DFT results

With r2SCAN, we obtain for Nb₃Zr₂N₅ [R3̄m, rhombohedral] (at 4.5 GPa) a computed band gap of 0.00 eV.
With PBE, we obtain for SbFeNi₂O₆ [R3, rhombohedral] (-1% biaxial strain in the (0001) plane) a largest spin moment on one atom of 1.507 μB, an energy relative to the unstrained cell of 2.200 meV/atom and a mean in-plane stress, positive in tension of -3.169 GPa.
Calculations on ZrVS₂Se₂ [P3̄m1, trigonal] (+3% biaxial strain in the (0001) plane) with LAK yield a net magnetic moment of 0.19 μB per atom.
Calculations on LaRu3Sn2 [P6/mmm] with PBE yield a formation energy of -0.15 eV per atom.